{"formula": "ZnTl2SiP4", "sg": "I-42m, no. 121", "xc": "WC", "stiffness matrix element C13 [GPa]": 52.32, "stiffness matrix element C33 [GPa]": 96.35, "stiffness matrix element C44 [GPa]": 45.83, "Hill-averaged Poisson ratio": 0.281, "polycrystalline longitudinal elastic wave velocity vl [km/s]": 4.444, "transverse acoustic velocity vT in polycrystalline form [km/s]": 2.451}